Computed values

Crystal & Space group & Method & Mean atomic volume [Å³/atom] \\
\hline
In2SrAs2 & P6_3/mmc & LDA & 27.3 \\
ordered InP0.5As0.5 & P-4m2 & GFN1-xTB (tight binding) & 27.2 \\